VRh3 in Pm-3m, +2.4% uniaxial strain along [001] by HSE06 hybrid DFT -> DOS within ~0.2 eV of EF 0.387 states/eV per atom, avg. Fermi velocity vF 6.472 10⁵ m/s, strain energy 7.740 meV per atom, stress along the uniaxial loading direction (positive for tension) 8.064 GPa
ReNiPdSe6 in P312 by rev-vdW-DF2 -> DOS within ~0.2 eV of EF 0.796 states/eV per atom
BaAuIn3 in I4mm by MS2 -> DOS within ~0.2 eV of EF 0.398 states/eV per atom
VW in Cmmm by DFT (PBEsol) -> DOS within ~0.2 eV of EF 0.896 states/eV per atom, avg. Fermi velocity vF 5.036 10⁵ m/s, intraband plasma frequency ωp (isotropic average) 7.323 eV, bulk resistivity × MFP, directional mean 5.839 10⁻¹⁶ Ω m²
ZrIrCuZn in I-4m2 by r2SCAN meta-GGA -> DOS within ~0.2 eV of EF 0.509 states/eV per atom, avg. Fermi velocity vF 3.381 10⁵ m/s, intraband plasma frequency ωp (isotropic average) 3.211 eV, Drude ħω_p (ab-plane component) 3.348 eV, intraband plasma energy for polarisation parallel to the c axis 2.920 eV, bulk resistivity × MFP, directional mean 18.61 10⁻¹⁶ Ω m²
TaMoN2 in Pmma by mBEEF -> DOS within ~0.2 eV of EF 0.428 states/eV per atom
cubic Nb3Sn, uniaxial [111] strain of -2% by rSCAN -> DOS within ~0.2 eV of EF 1.284 states/eV per atom
Ba2MgRh in R3m by HSE06 hybrid DFT -> DOS within ~0.2 eV of EF 0.759 states/eV per atom, avg. Fermi velocity vF 3.945 10⁵ m/s
TiNbPd2 in P4/mmm by r2SCAN meta-GGA -> DOS within ~0.2 eV of EF 1.000 states/eV per atom, avg. Fermi velocity vF 4.216 10⁵ m/s
W5Mo3 in P-4m2 by WC (remark: doubtful) -> DOS within ~0.2 eV of EF 0.463 states/eV per atom
CaZrIr2 in P4/mmm, -4.5% biaxial strain in the (001) plane, other dimensions held by DFT-LDA -> DOS within ~0.2 eV of EF 0.336 states/eV per atom
TaRu5 in Cmmm by r2SCAN meta-GGA -> DOS within ~0.2 eV of EF 0.945 states/eV per atom
Sc2PBi in P63/mmc, at 2 GPa by WC -> DOS within ~0.2 eV of EF 0.534 states/eV per atom
ZrNb3C3 in R3m by r²SCAN+SOC -> DOS within ~0.2 eV of EF 0.512 states/eV per atom
Hf3Se5Te in P3m1 by HSE06+D3(BJ) -> DOS within ~0.2 eV of EF 0.078 states/eV per atom
Cr2In in I4/mmm by r2SCAN meta-GGA -> DOS within ~0.2 eV of EF 0.773 states/eV per atom, avg. Fermi velocity vF 3.381 10⁵ m/s
In2Al2PBi3 in R3m by r²SCAN+D3(BJ) -> DOS within ~0.2 eV of EF 0.082 states/eV per atom
Ti2Cu2C in R-3m, lattice parameters set to Ti2Au2C values by r2SCAN meta-GGA -> DOS within ~0.2 eV of EF 0.531 states/eV per atom, intraband plasma frequency ωp (isotropic average) 2.059 eV, Drude ħω_p (ab-plane component) 1.854 eV, intraband plasma energy for polarisation parallel to the c axis 2.417 eV, bulk resistivity × MFP, directional mean 30.82 10⁻¹⁶ Ω m², bulk resistivity × MFP, basal plane 36.86 10⁻¹⁶ Ω m²
CoB in Pnma, under +4.5% shear between [001] and [010] by HSE06 hybrid DFT -> DOS within ~0.2 eV of EF 0.042 states/eV per atom, strain energy 11.38 meV per atom, tangential stress 10.88 GPa
Ca2YS3 in P-3m1 by r2SCAN meta-GGA -> DOS within ~0.2 eV of EF 0.220 states/eV per atom
IrAgCuAl in F-43m by HSE06 hybrid DFT -> DOS within ~0.2 eV of EF 0.284 states/eV per atom, avg. Fermi velocity vF 9.252 10⁵ m/s
LaPdZnPb2 in I-4m2 by OFR2 -> DOS within ~0.2 eV of EF 0.294 states/eV per atom
RuPt3 in I4/mmm, lattice parameters set to RuIr3 values by DFT-LDA -> DOS within ~0.2 eV of EF 1.189 states/eV per atom, avg. Fermi velocity vF 4.023 10⁵ m/s
RuB in P-6m2 by WC -> DOS within ~0.2 eV of EF 0.281 states/eV per atom, avg. Fermi velocity vF 6.556 10⁵ m/s